Simulation summary

Compound	System	Method	Remark	Result
V_O plus 2 N replacing 2 neighboring O, near the a-Al2O3/a-InGaZnO4 heterointerface	depth in a-InGaZnO4 = 6.4 Å, relative to interface 1	r2SCAN	one site in one model; the defect moves or rebonds away from this site; a lower structure may be missing; includes a wider rearrangement of the stack; an unsure charge correction; not checked against measurements	passivation reaction energy (negative if exothermic) exchanging atoms with N2 molecules and O2 molecules (Fermi level at mid-gap of amorphous InGaZnO4) 7.65 eV
V_O plus 2 N replacing 2 neighboring O, near the a-HfO2/a-In2O3 heterointerface	depth in a-In2O3 = 1.3 Å, relative to interface 1	HSE06	one site in one model; a nearby site is lower; a lower state of another sort isn't counted; a lower structure may be missing; not checked against measurements	passivation reaction energy (negative if exothermic) exchanging atoms with N2 molecules and O2 molecules (Fermi level at mid-gap of amorphous In2O3) 7.80 eV
an O vacancy with 2 N in place of 2 O beside it near the interface of amorphous SiO2 on amorphous InGaZnO4 (model 2)	0.5 Å into the amorphous InGaZnO4 from interface 1	HSE06	one site in one model; includes a wider rearrangement of the stack; a lower structure may be missing; not checked against measurements	passivation reaction energy (negative if exothermic) exchanging atoms with N2 molecules and O2 molecules (Fermi level at mid-gap of amorphous InGaZnO4) 9.20 eV
V_O plus 2 N replacing 2 neighboring O, near the a-Al2O3/a-InGa3Zn2O8 heterointerface	depth in a-InGa3Zn2O8 = 0.3 Å, relative to interface 1	r2SCAN	one site in one model; includes a wider rearrangement of the stack; a lower structure may be missing; the defect moves or rebonds away from this site; not checked against measurements	passivation reaction energy (negative if exothermic) exchanging atoms with N2 molecules and O2 molecules (Fermi level at mid-gap of amorphous InGa3Zn2O8) 8.21 eV
V_O plus 2 N replacing 2 neighboring O, near the a-Al2O3/a-In3GaZn2O8 heterointerface	depth in a-In3GaZn2O8 = 0.4 Å, relative to interface 1	r2SCAN	one site in one model; a lower structure may be missing; an unsure charge correction; not checked against measurements	passivation reaction energy (negative if exothermic) exchanging atoms with N2 molecules and O2 molecules (Fermi level at mid-gap of amorphous In3GaZn2O8) 7.97 eV